DFT results

The band of the Hf-O stretch of OH bonded to Hf (mixed with the bend of OH bonded to Hf; the 3rd highest in wavenumber of 3 such; 2 modes per cell) at the reacting site before the step Hf-O-H* + GaMe3 → Hf-O-GaMe2* + CH4 (earlier: HfCl4 binds at O-H and loses Cl as HCl, then H2O replaces the grafted group's Cl with OH, releasing HCl (three times)) on alpha-cristobalite SiO₂ (101) surface carrying 4.9 × 10¹⁴ single silanols/cm² (1.6 nm² surface cell) was studied in rev-vdW-DF2, where its average length of the stretching bonds equals 2.028 angstrom.